Q: What does binary-encounter-Bethe (BEB) theory on Hartree-Fock orbitals with an ωB97M-V threshold give for gaseous ZnMe(StBu) (name: (tert-butanethiolato)(methyl)zinc) (remark: not checked against measurements)?
A: The total electron-impact ionization cross section at 10 eV is 0.395 Å², the total electron-impact ionization cross section at 12 eV is 1.26 Å², the total electron-impact ionization cross section at 15 eV is 3.21 Å², the total electron-impact ionization cross section at 20 eV is 7.63 Å², the total electron-impact ionization cross section at 30 eV is 13.9 Å² and the total electron-impact ionization cross section at 50 eV is 19.0 Å².

Q: What does binary-encounter-Bethe (BEB) theory on Hartree-Fock orbitals with an ωB97M-V threshold give for gaseous InMe3 (name: trimethylindium (TMIn)) (remark: not checked against measurements)?
A: The total electron-impact ionization cross section at 10 eV is 0.307 Å², the total electron-impact ionization cross section at 12 eV is 0.993 Å², the total electron-impact ionization cross section at 15 eV is 2.19 Å², the total electron-impact ionization cross section at 20 eV is 5.36 Å², the total electron-impact ionization cross section at 30 eV is 9.47 Å² and the total electron-impact ionization cross section at 50 eV is 12.9 Å².

Task: estimate the binary-encounter-Bethe (BEB) theory on Hartree-Fock orbitals with an ωB97M-V threshold result for gaseous SnMe3(vinyl) (name: trimethyl(vinyl)tin) (remark: not checked against measurements).
Answer: total electron-impact ionization cross section at 10 eV 0.0928 Å², total electron-impact ionization cross section at 12 eV 0.886 Å², total electron-impact ionization cross section at 15 eV 2.54 Å², total electron-impact ionization cross section at 20 eV 6.72 Å², total electron-impact ionization cross section at 30 eV 12.5 Å² and total electron-impact ionization cross section at 50 eV 16.9 Å²

Task: estimate the binary-encounter-Bethe (BEB) theory on Hartree-Fock orbitals with an ωB97M-V threshold result for gaseous GeCl4(PMe3) (name: tetrachloro(trimethylphosphine)germanium) (remark: not checked against measurements).
Answer: total electron-impact ionization cross section at 10 eV 0.0881 Å², total electron-impact ionization cross section at 12 eV 0.596 Å², total electron-impact ionization cross section at 15 eV 3.19 Å², total electron-impact ionization cross section at 20 eV 9.37 Å², total electron-impact ionization cross section at 30 eV 18.2 Å² and total electron-impact ionization cross section at 50 eV 25.4 Å²

Task: estimate the binary-encounter-Bethe (BEB) theory on Hartree-Fock orbitals with an ωB97M-V threshold result for gaseous AlPhCl2 (name: dichloro(phenyl)aluminium) (remark: not checked against measurements).
Answer: total electron-impact ionization cross section at 10 eV 0.159 Å², total electron-impact ionization cross section at 12 eV 0.836 Å², total electron-impact ionization cross section at 15 eV 2.90 Å², total electron-impact ionization cross section at 20 eV 7.54 Å², total electron-impact ionization cross section at 30 eV 14.1 Å² and total electron-impact ionization cross section at 50 eV 19.6 Å²

Q: What does binary-encounter-Bethe (BEB) theory on Hartree-Fock orbitals with an ωB97M-V threshold give for gaseous norbornadiene (name: bicyclo[2.2.1]hepta-2,5-diene) (remark: not checked against measurements)?
A: The total electron-impact ionization cross section at 10 eV is 0.294 Å², the total electron-impact ionization cross section at 12 eV is 0.961 Å², the total electron-impact ionization cross section at 15 eV is 2.45 Å², the total electron-impact ionization cross section at 20 eV is 5.59 Å², the total electron-impact ionization cross section at 30 eV is 10.5 Å² and the total electron-impact ionization cross section at 50 eV is 14.7 Å².

Q: What does binary-encounter-Bethe (BEB) theory on Hartree-Fock orbitals with an ωB97M-V threshold give for gaseous SI2 (name: sulfur diiodide) (remark: not checked against measurements)?
A: The total electron-impact ionization cross section at 10 eV is 0.314 Å², the total electron-impact ionization cross section at 12 eV is 1.55 Å², the total electron-impact ionization cross section at 15 eV is 3.99 Å², the total electron-impact ionization cross section at 20 eV is 7.59 Å², the total electron-impact ionization cross section at 30 eV is 11.5 Å² and the total electron-impact ionization cross section at 50 eV is 13.8 Å².

Task: estimate the binary-encounter-Bethe (BEB) theory on Hartree-Fock orbitals with an ωB97M-V threshold result for gaseous ZrEtCl3 (name: trichloro(ethyl)zirconium) (remark: not checked against measurements; Hartree-Fock's electronic state may differ from DFT's).
Answer: total electron-impact ionization cross section at 10 eV 0.0213 Å², total electron-impact ionization cross section at 12 eV 0.294 Å², total electron-impact ionization cross section at 15 eV 1.81 Å², total electron-impact ionization cross section at 20 eV 6.29 Å², total electron-impact ionization cross section at 30 eV 12.2 Å² and total electron-impact ionization cross section at 50 eV 17.0 Å²

Task: estimate the binary-encounter-Bethe (BEB) theory on Hartree-Fock orbitals with an ωB97M-V threshold result for gaseous CoCl2(py) (name: dichloro(pyridine)cobalt) (remark: not checked against measurements; its ionization threshold is unsure; Hartree-Fock's electronic state may differ from DFT's).
Answer: total electron-impact ionization cross section at 10 eV 0.0560 Å², total electron-impact ionization cross section at 12 eV 0.551 Å², total electron-impact ionization cross section at 15 eV 2.87 Å², total electron-impact ionization cross section at 20 eV 6.92 Å², total electron-impact ionization cross section at 30 eV 13.0 Å² and total electron-impact ionization cross section at 50 eV 18.5 Å²

Task: estimate the binary-encounter-Bethe (BEB) theory on Hartree-Fock orbitals with an ωB97M-V threshold result for gaseous SiCl3(dmp) (name: trichloro(3-dimethylaminopropyl)silane) (remark: not checked against measurements).
Answer: total electron-impact ionization cross section at 10 eV 0.215 Å², total electron-impact ionization cross section at 12 eV 0.536 Å², total electron-impact ionization cross section at 15 eV 2.67 Å², total electron-impact ionization cross section at 20 eV 8.60 Å², total electron-impact ionization cross section at 30 eV 17.4 Å² and total electron-impact ionization cross section at 50 eV 24.9 Å²

Q: What does binary-encounter-Bethe (BEB) theory on Hartree-Fock orbitals with an ωB97M-V threshold give for gaseous CCl3I (name: trichloroiodomethane) (remark: not checked against measurements)?
A: The total electron-impact ionization cross section at 10 eV is 0.0709 Å², the total electron-impact ionization cross section at 12 eV is 0.885 Å², the total electron-impact ionization cross section at 15 eV is 2.93 Å², the total electron-impact ionization cross section at 20 eV is 6.65 Å², the total electron-impact ionization cross section at 30 eV is 11.6 Å² and the total electron-impact ionization cross section at 50 eV is 15.2 Å².

Task: estimate the binary-encounter-Bethe (BEB) theory on Hartree-Fock orbitals with an ωB97M-V threshold result for gaseous La(NH2)3 (name: triamidolanthanum) (remark: not checked against measurements; Hartree-Fock's electronic state may differ from DFT's).
Answer: total electron-impact ionization cross section at 10 eV 0.392 Å², total electron-impact ionization cross section at 12 eV 1.32 Å², total electron-impact ionization cross section at 15 eV 3.10 Å², total electron-impact ionization cross section at 20 eV 5.98 Å², total electron-impact ionization cross section at 30 eV 9.70 Å² and total electron-impact ionization cross section at 50 eV 13.0 Å²

Q: What does binary-encounter-Bethe (BEB) theory on Hartree-Fock orbitals with an ωB97M-V threshold give for gaseous ZrF4(PMe3) (name: tetrafluoro(trimethylphosphine)zirconium) (remark: not checked against measurements; Hartree-Fock's electronic state may differ from DFT's)?
A: The total electron-impact ionization cross section at 10 eV is 0.0192 Å², the total electron-impact ionization cross section at 12 eV is 0.325 Å², the total electron-impact ionization cross section at 15 eV is 0.930 Å², the total electron-impact ionization cross section at 20 eV is 3.76 Å², the total electron-impact ionization cross section at 30 eV is 9.58 Å² and the total electron-impact ionization cross section at 50 eV is 15.2 Å².

Q: What does binary-encounter-Bethe (BEB) theory on Hartree-Fock orbitals with an ωB97M-V threshold give for gaseous SiClBrI (name: bromochloroiodosilyl radical) (remark: not checked against measurements)?
A: The total electron-impact ionization cross section at 10 eV is 0.214 Å², the total electron-impact ionization cross section at 12 eV is 0.899 Å², the total electron-impact ionization cross section at 15 eV is 3.14 Å², the total electron-impact ionization cross section at 20 eV is 7.01 Å², the total electron-impact ionization cross section at 30 eV is 11.6 Å² and the total electron-impact ionization cross section at 50 eV is 14.6 Å².

Q: What does binary-encounter-Bethe (BEB) theory on Hartree-Fock orbitals with an ωB97M-V threshold give for gaseous BCl(PH3) (name: chloro(phosphine)boron) (remark: not checked against measurements; a ground state's spin is unsure)?
A: The total electron-impact ionization cross section at 10 eV is 0.184 Å², the total electron-impact ionization cross section at 12 eV is 0.721 Å², the total electron-impact ionization cross section at 15 eV is 1.88 Å², the total electron-impact ionization cross section at 20 eV is 4.43 Å², the total electron-impact ionization cross section at 30 eV is 7.66 Å² and the total electron-impact ionization cross section at 50 eV is 9.88 Å².

Task: estimate the binary-encounter-Bethe (BEB) theory on Hartree-Fock orbitals with an ωB97M-V threshold result for gaseous Se(SiMe3)2 (name: bis(trimethylsilyl)selenium) (remark: not checked against measurements).
Answer: total electron-impact ionization cross section at 10 eV 0.539 Å², total electron-impact ionization cross section at 12 eV 1.56 Å², total electron-impact ionization cross section at 15 eV 4.26 Å², total electron-impact ionization cross section at 20 eV 11.0 Å², total electron-impact ionization cross section at 30 eV 20.1 Å² and total electron-impact ionization cross section at 50 eV 27.0 Å²